Computed values

Formula; Space group; System; Method; Result
InSeBr; #31; -; r2SCAN+rVV10; enthalpy of formation -0.8 eV atom⁻¹
AgPbTeI; #156; -; DFT-r2SCAN; "ρ 6.67 g/cm³; signed distance to the hull of all other phases (positive above) 45 meV per atom; cohesive energy per atom 2.71 eV atom⁻¹"
CsNaLi3Cl5; #6; -; PBE0; magnetic moment 0.0 Bohr magnetons per atom
NaAsTe2; Cc; -; r2SCAN+rVV10; "ρ 4.70 g/cm³; signed distance to the hull of all other phases (positive above) 28 meV per atom; cohesive energy per atom 2.72 eV atom⁻¹"
MgB12C2; #6; -; DFT-r2SCAN; magnetic moment 0.0 Bohr magnetons per atom
In5Sb4Te; #82; -; r2SCAN+rVV10; enthalpy of formation -0.2 eV atom⁻¹
ordered Cs0.5Rb0.5Cl; #225; -; DFT-r2SCAN; "ρ 3.62 g/cm³; signed distance to the hull of all other phases (positive above) 22 meV per atom; cohesive energy per atom 3.22 eV atom⁻¹"
NaLi3H4; P4/mmm; temperature: 600, bands: hse06, doping: 20; Boltzmann transport at a constant relaxation time (r2SCAN's bands fitted to HSE06's, with spin-orbit coupling); "CRTA Seebeck coefficient α at a p-type carrier density of 10²⁰ cm⁻³ and 600 K 351 μV/K; p-type conductivity mass at 600 K and a doping level of 10²⁰ cm⁻³ 0.77 m_e; Fermi surface complexity factor at 600 K for a hole concentration of 10²⁰ cm⁻³ 9.8; p-type PF_max (600 K, τ = 10 fs) 104.3 μW/(cm K²); (S²σ)_max for hole doping along the highest-PF axis (CRTA, τ = 10 fs, T = 600 K) 131.1 μW/(cm K²); thermoelectric power factor (PF) anisotropy ratio, best/worst axis, with hole doping optimised for the best axis (T = 600 K) 1.5"